Simulation summary

compound, space group, method, density of electronic states g(E) within roughly 0.2 eV on either side of the Fermi level [states/eV per atom]
CaAuLi3, "I4mm, No. 107", SOGGA, 0.515